DFT results

MnPt6Zn5 in Cmmm, (010) surface, 18.1 Å film by r2SCAN (remark: not the ground state) -> electron work function 4.70 eV